Simulation summary

[r²SCAN+rVV10] P2Te2O7 [#12] (remark: doubtful): directionally averaged hole effective mass (harmonic mean) = 1.497 m_e
[GGA-PBEsol] Ti2NiAu [P4mm]: electrical resistivity at 300 K = 22.3 micro-ohm cm